Calculated properties

amorphous indium gallium zinc oxide with an atomic ratio of In:Ga:Zn = 1:1:4, In atom (neighbours O at 2.04, 2.14, 2.15, 2.18 and 2.19 Å; nearest metal Zn at 3.13 Å), non-defective cell, melt-quench realization 3
functional: r2SCAN
remark: not checked against measurements; a learned potential made the glass
initial-state In 1s core-level shift (CLS) from the mean In binding energy in the defect-free film: -0.28 eV

wurtzite CdS [P63mc], interstitial C
functional: DD-RSH-CAM
remark: a lower state may be missing; this method missed its lab check
trap level E_t − E_v (4+/3+): 0.47 eV
trap depth E_c − E_t (4+/3+): 2.34 eV
trap level E_t − E_v (3+/+): 1.13 eV
trap depth E_c − E_t (3+/+): 1.68 eV
trap level E_t − E_v (+/0): 1.83 eV
trap depth E_c − E_t (+/0): 0.98 eV

amorphous indium gallium zinc oxide with an atomic ratio of In:Ga:Zn = 1:3:6, O atom (bonded to 1 Ga and 2 Zn; 3.21 Å from the defect) at interstitial H (charge +1; as a hydroxyl; nearest metals Zn at 2.4 Å, Zn at 2.5 Å, Zn at 2.5 Å, Zn at 2.6 Å and Ga at 2.8 Å)
functional: r2SCAN
remark: not checked against measurements; a learned potential made the glass; without the cell's charged background, about 0.2 eV higher per unit of positive charge; with the core hole its sign may differ
initial-state O 1s core-level shift (CLS) from the mean O binding energy in the defect-free film: -0.13 eV
initial-state ΔBE(O 1s) vs. the same atom without the defect: 0.12 eV

nonstoichiometric wurtzite-type Zn0.67Mg0.33O in which 6.25% of the oxygen positions are left empty and uncompensated, fully relaxed, single Zn32Mg16O45 SQS, single domain
functional: r2SCAN+rVV10
remark: this method missed its lab check
piezoelectric coefficient d33: 14.5 pm/V
piezoelectric coefficient d31: -6.4 pm/V
piezoelectric coefficient d15: -8.4 pm/V
effective piezoelectric coefficient d33,f of a clamped film along c: 7.69 pm/V

Mo(110) with no preadsorbed species, band of the antisymmetric C-H stretch of CH3 bonded to C (2 modes per cell) at the reacting site after the step EtSH → SEt* + H* (EtSH dissociates at a bond to H), lateral cell size 1.1 nm²
functional: r2SCAN+rVV10
remark: such values missed their lab check in r2SCAN+rVV10; the product may have lower forms
harmonic vibrational frequency (intensity-weighted average): 3093 cm-1
fundamental frequency in the Morse oscillator model: 2964 cm-1
harmonic frequency ω of the deuterated analog (D for H): 2290 cm-1

bixbyite indium sesquioxide, indium monovacancy, charge +1, spin 1, on the In site with 6 O at a mean 2.19 Å, about C1 symmetry, nucleus: In with 6 O at 2.12 to 2.47 Å, 4.17 Å from the atom with the most spin, mean of 2 alike
functional: DD-PBE0 on HSE06 geometries
remark: a lower, rearranged state exists; the state is in doubt
quadrupolar coupling constant C_Q of ¹¹⁵In: 213 MHz
Voronoi spin population of the atom: -0.001 electrons

N occupying the oxygen site in underdense a-InGaZnO4 (ρ = 5.24 g cm⁻³), mean over 3 sites with 2 In + 1 Ga + 1 Zn around the defect's anion, Fermi level at the conduction band minimum, against ½N2 and ½O2
functional: HSE06
remark: a learned potential made the glass; not checked against measurements, and a related check on crystals missed
ΔE_f (charge -1): 3.58 eV

H/Si(110) (1 H on each first-layer Si), reaction GeH4 → GeH3* + H* (opening one of the surface's Si-Si bonds), cell footprint 1.25 nm², gas pressure set to 10 Pa
functional: transition-state theory on HSE06-D3(BJ)//r2SCAN+rVV10
remark: r2SCAN+rVV10 missed its lab check on sticking probabilities; the product can fall back, so it assumes a further step that takes 1 s; with estimated vibrations
log10 of the site-normalized net reaction rate in s⁻¹ at 150 °C, with competing channels neglected: -25.4
log10 of the site-normalized net reaction rate in s⁻¹ at 250 °C, with competing channels neglected: -20.2
log10 of the site-normalized net reaction rate in s⁻¹ at 350 °C, with competing channels neglected: -16.9
log10 of the site-normalized net reaction rate in s⁻¹ at 450 °C, with competing channels neglected: -16.0

Mg-doped rutile TiO2 with 1 Mg replacing Ti and 1 O vacancy per 8 formula units, (110) epilayer, +2% biaxial strain, most stable atomic arrangement identified, sp. gr. P1
functional: r2SCAN+rVV10
remark: not checked against measurements; for one orientation of the dopants
ECN of Ti: 5.2
maximum deviation of titanium from its ideal crystallographic position: 0.40 Å
maximum deviation of oxygen from its ideal crystallographic position: 0.21 Å

In-Zn-O in the amorphous phase (In:Zn at. ratio 1:2), O atom (bonded to 1 In and 3 Zn; 3.57 Å from the defect) at interstitial H (charge -1; as H on metal; nearest metals Zn at 1.6 Å, Zn at 1.8 Å, Zn at 2.3 Å, Zn at 3.1 Å and In at 3.3 Å)
functional: r2SCAN
remark: such values missed their lab check; a learned potential made the glass; usually not the lowest form at this charge; includes a lasting rearrangement of the glass; the sign means little, as η is near 1
¹⁷O quadrupole coupling constant (C_Q): -2.17 MHz
EFG asymmetry parameter η: 0.93

surface-bound CH3NH2 on silicon-terminated tetragonal WSi2(112)
functional: RPBE//rev-vdW-DF2
remark: the same calculation in rev-vdW-DF2 missed its lab check on binding energies
G_ads (harmonic), 10 Pa, 200 °C: 0.52 eV
G_ads (harmonic), 10 Pa, 300 °C: 0.77 eV
G_ads (harmonic), 10 Pa, 400 °C: 1.01 eV

organosilicate glass (SiCOH) with CH3/Si = 2/3 (Si27C18O45H54 model), one CO molecule
functional: PBE0-D3(BJ) on r2SCAN+rVV10 geometries
remark: not checked against measurements; the glass is a bond-switching model; in some cells a lower path may be missing, or the top is approximate, as no saddle converged, or one of the path's saddles is unconfirmed, so the barrier may be too low
permeation energy barrier ΔE_perm (top of the easiest pathway through the glass, with the free gas as zero), median value for 5 cells: 0.15 eV
median diffusion activation energy E_D (5 cells, maximum along the most favourable pathway through the glass, measured from the most stable site): 0.40 eV

Te-doped GaN (P63mc, 2.78% of N sites substituted, 1.2×10²¹ cm⁻³), neutral dopants in a periodic supercell, undoped r2SCAN lattice parameters, without SOC
functional: TASK on r2SCAN geometries
remark: the same calculation in HSE06 missed its lab check
optical (conductivity) effective mass of electrons: 0.461 m₀
intraband plasma frequency: 1.91 eV

hcp Ru(0001)/MnP-type PdSi(010) interface, bottom-up sequence, lattice matching 16:3 (surface cells), largest strain 1.6%, in-plane rotation of close-packed rows 9° per successive crystal
functional: RPBE
remark: the same calculation in r2SCAN missed its lab check; an idealized interface; a lower structure may exist
W_ad of the Ru/PdSi interface with Ru below: 2.95 J/m^2

aqueous-phase reaction in which peroxyacetic acid oxidizes the Ge-Ge bond of the germanium model cluster GeH(GeH3)(OH)-GeH3, stepwise oxidation mechanism, 3 additional explicit waters, etchant concentration 1 mol/L
functional: ωB97M-V/SMD//B3LYP-D4
remark: this method missed its lab check; the change with temperature is unreliable; probably too high, as this functional overestimates saddles with a long O-O bond; ωB97M-V's barriers for Ge and SiGe are far above those from measured etch rates
ΔG‡(80 °C, largest rise from reactants or any earlier minimum): 116.1 kJ/mol
log₁₀(k_TST/s⁻¹) per bond (80 °C, [etchant] = 1 M): -4.3

dissociation of CH2* into CH* and H* on the Si-terminated CoSi2(111) surface precovered with 16.1 Si atoms/nm², simulation cell of 1.12 nm² in the surface plane
functional: RPBE//rev-vdW-DF2
forward barrier E_a,fwd, referenced to the adsorbed reactant: 1.74 eV
reverse reaction barrier with respect to separately adsorbed products: 1.05 eV
transition-state destabilisation relative to the clean surface, both energies referenced to the gas (positive = less stable): 0.63 eV

gaseous CF3CHFCF3, name: 1,1,1,2,3,3,3-heptafluoropropane
functional: r2SCAN-D4//ωB97X-D3(BJ)
remark: not checked against measurements
adiabatic EA (large bond elongation in the anion): 0.41 eV
vertical electron detachment energy of the strongly stretched anion: 3.20 eV

gas-phase reaction Ag(OMe) → AgH + HCHO
functional: r2SCAN-D4//PBE0-D3(BJ)
remark: not checked against measurements
enthalpy of activation, ΔH‡, at T = 298 K for one step: 111.1 kJ/mol

surface reaction cyclo[CH2CH2CHCHCH2CHCHCH](ads) → cyclo[CH2CHCHCHCH2CHCHCH](ads) + H(ads) on PtSi(011) (Si termination, b < a < c setting)
functional: rev-vdW-DF2
remark: this method missed its lab check; the surface itself rearranges
forward barrier E_a,fwd, referenced to the adsorbed reactant: 0.88 eV

surface-bound NO on the (10-11) facet of ruthenium, simulation cell of 0.93 nm² in the surface plane
functional: RPBE//rev-vdW-DF2
remark: a forced packing, past saturation
coverage-averaged adsorption energy at 16.2/nm², per adsorbate, negative when stable: -1.21 eV

gaseous TiCp(OH)3, name: (cyclopentadienyl)trihydroxotitanium
functional: PBE0-D3(BJ)//ωB97X-D3(BJ)
remark: not checked against measurements
IP_vert: 9.01 eV
IE_ad: 8.21 eV
adiabatic electron affinity EA_ad: 0.52 eV
VDE of the anion: 1.13 eV

Au adatom on free-standing single-layer hexagonal BN with a four-atom vacancy (one N plus its three nearest neighbours) and 6 O-substituted rim atoms, at its landing site
functional: r2SCAN+rVV10
net atomic charge of Au from Bader analysis: 0.00 e
Au magnetic moment (Hirshfeld): 0.86 Bohr magnetons
total magnetisation: 1 Bohr magnetons
nearest-neighbour Au–O distance: 3.09 Å
nearest-neighbour Au–B distance: 3.40 Å

clean AlN(10-10), surface Al atom (bonded to 3 N, and to C of the adsorbate; 0.1 Å above the adsorbate-free surface's top heavy atom) beside reacted CF2 (split into CF (on Al and N) and F (on Al)), adsorbed at a surface density of 1.08 × 10¹⁴ per cm²
functional: r2SCAN ΔSCF on r2SCAN+rVV10 geometries
remark: its lab check passed, but had no case like this; its calibration, in a metal, may not carry over; other products may be lower
aluminum 2p3/2 ionisation energy referred to the adsorbate-free surface's vacuum level after calibration against a single measured line: 78.42 eV

wurtzite GaN alloyed with Ca and Ti at 16.7% and 16.7% of the cation sites, respectively, zero stress, single Ga32Ca8Ti8N48 SQS, lowest-energy unconstrained switching path found, 48 f.u. reversed
functional: PBEsol
remark: not checked against measurements
switching barrier E_b: 65.6 meV per formula unit

one Ru atom on free-standing monolayer h-BN with a single B vacancy, at 2% biaxial tension
functional: r2SCAN+rVV10
remark: not checked against measurements; leaving the opening costs more
energy barrier for passing through the monolayer from the landing site: 1.58 eV

α-trisilicon tetranitride [No. 159], palladium at the silicon position, 6c site, 4-fold coordinated by nitrogen, average site–N distance 1.74 Å
functional: DD-RSH-CAM
remark: less sure for a partly filled d or f shell
trap level E_t − E_v (2-/3-): 5.28 eV
trap depth E_c − E_t (2-/3-): 1.97 eV
trap level E_t − E_v (3-/4-): 5.57 eV
trap depth E_c − E_t (3-/4-): 1.68 eV

single Mo-for-Co substitution 0.1 Å under the mixed Co–Si termination of CoSi(100)
functional: BEEF-vdW on rescaled rev-vdW-DF2 geometries
remark: the same calculation in rev-vdW-DF2 missed its lab check on pure metals; the clean slab may be magnetic
formation energy of substitutional Mo on the Co site, referenced to solid Mo and ferromagnetic solid Co: 1.16 eV

clean α-MoO3(010) surface, ligand transfer O* + Hhfac → O-H* + hfac*, which hands hfac to a top Mo atom (originally bonded to 6 O), lateral cell area of 1.29 nm²
functional: r2SCAN+rVV10
remark: a surface atom is also pulled from its site; the slab may be too thin
O-Mo distance of the newly formed bond in the product: 2.03 Å
H-O distance of the newly formed bond in the product: 1.05 Å

single Pb atom on freestanding pristine monolayer 1H-MoTe2, at its landing site
functional: r2SCAN+rVV10
net atomic charge of Pb from Bader analysis: 0.16 e
Pb magnetic moment (Hirshfeld): 1.38 Bohr magnetons
total magnetisation: 2 Bohr magnetons
nearest-neighbour Pb–Te distance: 2.91 Å

monoclinic zirconium oxide, germanium–chlorine complex (Ge(Zr)–Cl(O)), O site (3 × Zr, 2.05–2.16 Å), q = +1
functional: r2SCAN
remark: such values missed their lab check, which had only other elements
initial-state Zr 3d BE shift vs. pristine bulk (one atom, 3.2 Å from defect center): 0.19 eV
initial-state Zr 3d BE shift vs. pristine bulk (one atom, 3.3 Å from defect center): 0.08 eV
initial-state Zr 3d BE shift vs. pristine bulk (one atom, 3.5 Å from defect center): 0.23 eV

pair of neutral Sc and Xe atoms in vacuum, lowest state found, positive when the dipole vector (− to +) points toward Xe
functional: scalar-relativistic r2SCAN
electric dipole moment at an internuclear distance of 0.25 Å: 0.21 D
electric dipole moment at an internuclear distance of 0.3 Å: 0.72 D
electric dipole moment at an internuclear distance of 0.35 Å: 0.63 D
electric dipole moment at an internuclear distance of 0.4 Å: -2.02 D
electric dipole moment at an internuclear distance of 0.45 Å: -1.99 D
electric dipole moment at an internuclear distance of 0.5 Å: -1.47 D

amorphous indium gallium zinc oxide with an atomic ratio of In:Ga:Zn = 1:1:2, Ga atom (bonded to 4 O at 1.83 to 1.90 Å), non-defective cell, melt-quench realization 1
functional: HSE06 on r2SCAN geometries
remark: such values missed their lab check; a learned potential made the glass; the sign means little, as η is near 1
⁷¹Ga NMR quadrupolar coupling parameter C_Q: 16.3 MHz